DFT results

The etch step (*O)2SiF2 + PF5(g) → (*O)SiF3 + *OPF4 (PF5 breaking the Si-O back bond; once the site has reacted with 1 HF) on amorphous SiO2 with 4.1 OH per nm² (at the Si that starts bonded to F at 1.57, F at 1.58, O at 1.59 and O at 1.61 Å, whose 1.59 Å bond breaks, 1.45 nm² cell) was studied in HSE06-D3(BJ)//r2SCAN+rVV10 (remark: r2SCAN+rVV10 missed its lab check on barriers; one patch of a glass that a learned potential made; one site of one small amorphous model; the surface is metastable, as it has a lower form), where its activation barrier (from the adsorbed state) equals 1.44 eV, its transition-state energy (relative to the separated reactants) equals 0.91 eV, its reverse barrier equals 1.48 eV and its overall barrier (largest rise from any state to a later one) equals 1.44 eV.
Within RPBE//r2SCAN+rVV10, the reaction SiH2Cl2(g) → SiHCl2* + H* (dissociative adsorption) at the two atoms of one dimer (bare Si and bare Si) on otherwise chlorine-terminated Si(001) 2x1 surface (2.36 nm² supercell) (remark: r2SCAN+rVV10 missed its lab check on barriers) is found to have an activation barrier (from the adsorbed state) of 0.48 eV, a transition-state energy (relative to the separated reactants) of 0.54 eV, a reverse barrier of 1.83 eV and an overall barrier (largest rise from any state to a later one) of 0.54 eV.